- clean Ru(10-10), reaction Hf(NMe2)4 → C8H23HfN4* + H* (by C-H scission; Hf(NMe2)4 = tetrakis(dimethylamido)hafnium) at a full inhibitor layer of (dimethylamino)trimethylsilane (bound by SiMe3(NMe2) → SiC5H14N* + ½ H2; 2.2 per nm²), less one molecule per cell,, 0.92 nm² surface unit cell, gas-phase pressure of 10 Pa: transition-state theory on r2SCAN+rVV10 (remark: not checked against measurements; r2SCAN+rVV10's magnetism here may be an artefact; with estimated vibrations) log10 of the backward rate constant (s⁻¹) at 250 °C 4.0, log10 of the reactive uptake coefficient at 250 °C -1.7
- Si(100)-(2×1), with one H on each dimer atom, carrying the product of Si-H* + Ru(cymene)(chd) → Si-Ru(cymene)(chd·H)*, H2 adsorbed, 1.18 nm² cell: ωB97M-V//r2SCAN+rVV10 (remark: not checked against measurements; the precursor's own reaction is doubtful) molecular ΔE_ads (negative for binding) -0.09 eV
- clean Cu(111), bis(cyclopentadienyl)dimethylhafnium adsorbed on a full inhibitor layer of butanethiol (bound by BuSH → C4H9S* + ½ H2; 6.1 per nm²), 1.48 nm² surface unit cell, gas-phase pressure of 10 Pa: transition-state theory on optB88-vdW//r2SCAN+rVV10 (remark: not checked against measurements; with estimated vibrations) lg θ_eq for molecular adsorption at 250 °C, with no reactions considered -8.7
- a-SiO2 with a surface OH coverage of 4.1 per nm², reaction O-H* + Ru(EtCp)2 → O-Ru(EtCp)* + EtCpH (Ru(EtCp)2 = bis(ethylcyclopentadienyl)ruthenium) at a full inhibitor layer of (3-aminopropyl)triethoxysilane (bound by APTES + H* → SiC7H18NO2* + C2H6O; 1.4 per nm²), less one molecule per cell,, 1.45 nm² surface unit cell, gas-phase pressure of 10 Pa: transition-state theory on rev-vdW-DF2//r2SCAN+rVV10 (remark: not checked against measurements; one patch of a glass that a learned potential made; the slab has a lower form; with estimated vibrations) lg(r_net / s⁻¹) per site, competing pathways excluded, T = 150 °C -19.3, lg(r_net / s⁻¹) per site, competing pathways excluded, T = 250 °C -16.3
- bare TiN(100), reaction Cu(dmap)2 → C10H23CuN2O2* + H* (by C-H scission, with the H going to the surface's N; Cu(dmap)2 = bis(1-dimethylamino-2-propoxo)copper), 1.78 nm² cell: optB88-vdW//r2SCAN+rVV10 (remark: r2SCAN+rVV10 missed its lab check on barriers; the adsorbed molecule has a nearly broken bond) transition-state energy relative to the adsorbed state 1.47 eV
- amorphous MoO3 surface bearing 4.1 OH groups per square nanometer, a model of the native oxide on Mo metal, reaction O-H* + Ru(tmm)(CO)3 → O-Ru(CO)3(tmm·H)* (Ru(tmm)(CO)3 = tricarbonyl(trimethylenemethane)ruthenium) at a full inhibitor layer of aniline (bound by aniline + OH* → C6H6N* + H2O; 2.7 per nm²), 1.46 nm² surface unit cell, gas-phase pressure of 10 Pa: transition-state theory on r2SCAN+rVV10 (remark: not checked against measurements; a surface atom is drawn up, over an unknown barrier; from a constrained structure, not a true saddle; one patch of a glass that a learned potential made; with estimated vibrations) log10 of the prefactor of the reaction from the adsorbed state in s⁻¹ at 250 °C 13.2, log k (base 10, k in s⁻¹) for the surface reaction from the adsorbed state at 250 °C 0.1
- clean Mo(110), reaction MoF6 → MoF5* + F* at a full inhibitor layer of pyridine (bound by pyridine → C5H4N* + ½ H2; 4.6 per nm²), cell footprint 1.54 nm²: optB88-vdW//r2SCAN+rVV10 (remark: not checked against measurements; from a constrained structure, not a true saddle; the top may be a constrained point on the way into the layer) apparent barrier (transition state vs. separated reactants) -0.71 eV, transition-state destabilization by the inhibitor (positive if raised), inhibited minus uninhibited surface at their respective best sites 2.03 eV
- wurtzite-phase ZnO(0001) hydroxylated to a coverage of 5.6 bridge-bonded OH per nm², reaction HfCp(NMe2)3 → Hf(C5H5)(NMe2)2* + NMe2* (HfCp(NMe2)3 = (cyclopentadienyl)tris(dimethylamido)hafnium), cell footprint 1.08 nm²: rev-vdW-DF2//r2SCAN+rVV10 (remark: r2SCAN+rVV10 missed its lab check on barriers; the polar slab has an unscreened field; the saddle may be that of another motion) apparent barrier (transition state vs. separated reactants) -1.15 eV
- F-terminated amorphous HfO2 (6.7 F nm⁻²), tricarbonyl(trimethylenemethane)ruthenium adsorbed on a full inhibitor layer of aniline (bound by aniline → aniline*; 3.3 per nm²), less one molecule per cell,, cell footprint 1.19 nm²: transition-state theory on r2SCAN+rVV10 (remark: not checked against measurements; one patch of a glass that a learned potential made; the slab has a lower form; with estimated vibrations) Arrhenius activation energy for molecular desorption (250 °C) 0.63 eV, log10(A_des / s⁻¹) for molecular desorption at 250 °C 17.6, log10 of the molecular desorption rate constant in s⁻¹ at 150 °C 10.1, log10 of the molecular desorption rate constant in s⁻¹ at 250 °C 11.5, log10 of the molecular desorption rate constant in s⁻¹ at 350 °C 12.5
- bare NiAl(110) slab, reaction BuSH → SBu* + H* (by S-H scission; BuSH = butanethiol), cell footprint 0.92 nm²: rev-vdW-DF2//r2SCAN+rVV10 (remark: not checked against measurements) reaction energy from the separated reactants to the adsorbed products, with the surface annealed -1.62 eV
- clean W(110), reaction [C4H9S]* + AlMe3 → Me* + [C4H9S]AlMe2 (AlMe3 = trimethylaluminium) at a full inhibitor layer of butanethiol (bound by BuSH → C4H9S* + ½ H2; 6.1 per nm²), cell footprint 1.48 nm²: rev-vdW-DF2//r2SCAN+rVV10 (remark: not checked against measurements) ΔE, separated reactants → adsorbed products 2.10 eV
- a-Al2O3 with a surface OH coverage of 7.2 per nm², reaction [C6H6N]* + WOCl4 → Cl* + [C6H6N]WOCl3 at a full inhibitor layer of aniline (bound by aniline + OH* → C6H6N* + H2O; 4.5 per nm²), 1.11 nm² surface unit cell, gas-phase pressure of 10 Pa: transition-state theory on HSE06-D3(BJ)//r2SCAN+rVV10 (remark: not checked against measurements; from a constrained structure, not a true saddle; its electronic state is in doubt; one patch of a glass that a learned potential made; the constraint may raise the top; the slab has a lower form; with estimated vibrations) Arrhenius activation energy E_a with the adsorbed state as initial state, T = 400 °C 1.95 eV, log k (base 10, k in s⁻¹) for the surface reaction from the adsorbed state at 400 °C -1.8
- clean Pt(111), reaction [C4H10O3P]* + Ru(tmm)(CO)3 → [C4H10O3P]Ru(tmm)(CO)2* + CO (Ru(tmm)(CO)3 = tricarbonyl(trimethylenemethane)ruthenium) at a full inhibitor layer of butylphosphonic acid (bound by BuPO3H2 → PC4H10O3* + ½ H2; 4.8 per nm²), less one molecule per cell,, 1.67 nm² surface unit cell, gas-phase pressure of 10 Pa: transition-state theory on rev-vdW-DF2//r2SCAN+rVV10 (remark: not checked against measurements; from a constrained structure, not a true saddle; the reference layer relaxed to a lower form; with estimated vibrations) log k (base 10, k in s⁻¹) for the surface reaction from the adsorbed state at 250 °C -5.9
- amorphous Si3N4, surface groups: 4.3 NH2/nm² + 4.3 NH/nm², reaction N-H* + HfCp(NMe2)3 → N-Hf(C5H5)(NMe2)2* + HNMe2 (HfCp(NMe2)3 = (cyclopentadienyl)tris(dimethylamido)hafnium) at a full inhibitor layer of octylphosphonic acid (bound by OctPO3H2 + NH2* → PC8H18O3* + NH3; 4.3 per nm²), less one molecule per cell,, 1.16 nm² surface unit cell, gas-phase pressure of 10 Pa: transition-state theory on rev-vdW-DF2//r2SCAN+rVV10 (remark: not checked against measurements; from a constrained structure, not a true saddle; its edge-sharing tetrahedra may be unusually reactive; one patch of a glass that a learned potential made; the reference layer relaxed to a lower form; the slab has a lower form; with estimated vibrations) log k (base 10, k in s⁻¹) for the surface reaction from the adsorbed state at 250 °C -53.0
- Si0.5Ge0.5(100) with OH on each dimer's Si and H on its Ge, on alternate sides of the row, reaction O-H* + MoO2Cl2 → O-MoOCl2(OH)*, 1.22 nm² surface unit cell, gas-phase pressure of 10 Pa: transition-state theory on HSE06-D3(BJ)//r2SCAN+rVV10 (remark: r2SCAN+rVV10 missed its lab check on sticking probabilities; a lower, reacted state exists; its electronic state is in doubt; one random arrangement of the alloy; the product can fall back, so it assumes a further step that takes 1 s; with estimated vibrations) lg(r_net / s⁻¹) per site, competing pathways excluded, T = 150 °C -3.0, lg(r_net / s⁻¹) per site, competing pathways excluded, T = 250 °C -5.0, lg(r_net / s⁻¹) per site, competing pathways excluded, T = 350 °C -6.5, lg(r_net / s⁻¹) per site, competing pathways excluded, T = 450 °C -7.5
- disordered RuO2 layer on Ru(0001), with 3.8 OH per nm² (a model of ruthenium's native oxide), reaction Hf(MeCp)2Me2 → Hf(MeCp)2Me* + Me* (Hf(MeCp)2Me2 = dimethylbis(methylcyclopentadienyl)hafnium), 1.57 nm² surface unit cell, gas-phase pressure of 10 Pa: transition-state theory on r2SCAN+rVV10 (remark: this method missed its lab check on sticking probabilities; no saddle was found; one patch of a glass that a learned potential made; the product can fall back, so it assumes a further step that takes 1 s) lg(r_net / s⁻¹) per site, competing pathways excluded, T = 150 °C 4.1, lg(r_net / s⁻¹) per site, competing pathways excluded, T = 250 °C 4.1, lg(r_net / s⁻¹) per site, competing pathways excluded, T = 350 °C 4.0, lg(r_net / s⁻¹) per site, competing pathways excluded, T = 450 °C 2.8